| compound | symmetry | system | theory | distance between Ti and its nearest neighbor N in the +1 charge state [angstrom] | off-centre displacement of the Ti atom at charge +1 [angstrom] | distance between Ti and its nearest neighbor N in the 0 charge state [angstrom] | off-centre displacement of the Ti atom at charge 0 [angstrom] | distance between Ti and its nearest neighbor N in the -1 charge state [angstrom] | off-centre displacement of the Ti atom at charge -1 [angstrom] |
|---|---|---|---|---|---|---|---|---|---|
| ScAl7N8 | Cm | Ti on Al's site, an ordered alloy, on the 2a site with 4 N neighbours at a mean 1.91 Å | r²SCAN | 1.90 | 0.04 | 1.99 | 0.16 | 2.01 | 0.22 |